Q: What does HSE give for an O vacancy with added 2 F near the interface of HfO2/SiO2 on Si(001) (model 2) (0.0 Å deep in Si, interface 1, top SiO2/Si(001) interface) (remark: one site in one model; not checked against measurements)?
A: The passivation energy relative to F2 molecules (negative if exothermic) with the Fermi level at Si midgap is -7.88 eV and the passivation reaction energy (negative if exothermic) from 2 HF, releasing H2 (Fermi level at mid-gap of Si) is -2.07 eV.

Q: What does HSE give for O vacancy with added F near the amorphous Al2O3/amorphous SiO2 interface (1.2 angstroms inside the Al2O3 (amorphous) from interface 2) (remark: one site in one model; a lower structure may be missing; not checked against measurements)?
A: The reaction energy of passivation with F2 as the atomic reservoir, E_F at midgap of amorphous Al2O3 (negative if exothermic) is -4.39 eV and the defect passivation energy using HF precursor, 1/2 H2 released, mid-gap Fermi level of amorphous Al2O3 (negative = energy released) is -1.48 eV.

Task: estimate the HSE result for C on O's site with added F near the interface of amorphous SiO2 on amorphous InGaZnO4 (model 2) (3.7 angstroms inside the InGaZnO4 (amorphous) from interface 1) (remark: one site in one model; includes a wider rearrangement of the stack; an unsure charge correction; not checked against measurements).
Answer: reaction energy of passivation with F2 as the atomic reservoir, E_F at midgap of amorphous InGaZnO4 (negative if exothermic) -2.97 eV and defect passivation energy using HF precursor, 1/2 H2 released, mid-gap Fermi level of amorphous InGaZnO4 (negative = energy released) -0.07 eV

Q: What does r²SCAN give for a Ga dangling bond with three As back-bonds plus an added F atom near the interface between HfO2 and GaAs(110) (0.9 Å into the GaAs from interface 1, its upper (110) face against HfO2) (remark: one site in one model; the site was built around H, so may be tight; a lower structure may be missing; the passivant also bonds to other atoms; not checked against measurements)?
A: The passivation reaction energy relative to F2 molecules, with the Fermi level at GaAs midgap (negative if exothermic) is -4.92 eV and the passivation ΔE (exothermic negative) for reaction with HF giving off 1/2 H2, Fermi level at gap center of GaAs is -2.10 eV.